Calculated properties

Within r²SCAN, HfSc3Zn2Al6 [R3m] is found to have a volume of 17.3 Å³ per atom.
Within OFR2, CaMgAl4 [F-43m] is found to have a formation energy of -0.16 eV per atom.
Ag1 Mg1 Rb1 Te2 [I-4m2] was studied in r²SCAN+SOC (remark: doubtful), where its hole mass (harmonic mean over directions) equals 0.864 m_e.
Within HISS, the (001) surface plane of F6 Mn1 Ti1 [Fm-3m] (15.8 Å thick) is found to have an electron affinity of 4.40 eV.